DFT results

1. strontium beryllium oxide SrBe3O4 (space group P-62c, no. 190): diffusion Monte Carlo on cohesion (with LDA's fixed nodes) cohesive energy E_coh from diffusion quantum Monte Carlo 5.946 eV/atom
2. titanium vanadium oxide TiV3O9 (space group C2/m, no. 12): r2SCAN+U theoretical E_g (direct) 0.83 eV